Simulation summary

With rev-vdW-DF2, we obtain for substitutional Nb at the Ti site 5.1 Å below the Si/Ti-terminated TiSi(210) surface (axis convention b < c < a) a vertical offset of Nb above the highest atoms of the clean substrate of -5.13 Å, an off-centre displacement of the niobium atom of 0.01 Å, a closest niobium–silicon contact distance of 2.57 Å, a closest niobium–titanium contact distance of 3.19 Å, a net charge on niobium (Bader partitioning) of 0.72 e and a max. host atom displacement of 0.03 Å. Calculations on substitutional Nb at the Ir site 2.3 Å below the Al/Ir-terminated IrAl(110) surface with rev-vdW-DF2 yield a vertical offset of Nb above the highest atoms of the clean substrate of -1.84 Å, an off-centre displacement of the niobium atom of 0.50 Å, a closest niobium–iridium contact distance of 2.52 Å, a closest niobium–aluminum contact distance of 2.78 Å, a net charge on niobium (Bader partitioning) of 0.94 e and a max. host atom displacement of 0.48 Å. Calculations on a single Nb_Mo defect on a site 4.0 Å under the stepped (321) surface of Mo with rev-vdW-DF2 yield a vertical offset of Nb above the highest atoms of the clean substrate of -4.00 Å, an off-centre displacement of the niobium atom of 0.01 Å, a closest niobium–molybdenum contact distance of 2.73 Å, a net charge on niobium (Bader partitioning) of 0.56 e and a max. host atom displacement of 0.04 Å.